Calculated properties

hexagonal La2O3 in P-3m1, C on O's site, net spin 1 μB at charge +1 and 2 μB at charge 0, in a metastable form at charge 0 / DFT-HSE06 (remark: one charge is never the lowest (negative U); such values missed their lab check) / ΔE_rel at q = +1, initial geometry q = 0 1.14 eV / Huang–Rhys factor in charge state +1, starting from the geometry of charge state 0 48 / effective vibrational quantum ħΩ at charge +1 along the generalized coordinate Q between charge states +1 and 0 20 meV / effective vibrational quantum ħΩ at charge 0 along the generalized coordinate Q between charge states +1 and 0 19 meV